DFT results

| formula | case | theory | remark | isotropic ¹³⁹La hyperfine coupling a [MHz] | axial ¹³⁹La hyperfine coupling b (A∥ = a + 2b) [MHz] |
|---|---|---|---|---|---|
| hexagonal La2O3 | pair made of an oxygen monovacancy and a hydrogen interstitial, charge -3, spin 1, on the O site with 4 La at a mean 2.39 Å, about C3v symmetry, nucleus: La with 6 O at 2.41 to 2.87 Å, 3.71 Å from the atom with the most spin | r²SCAN on HSE06 geometries | hardly checked against measurements for such a metal; not fully relaxed; the orbital term is left out, and may be large; the isotropic part lacks core polarization | -85.1 | 2.62 |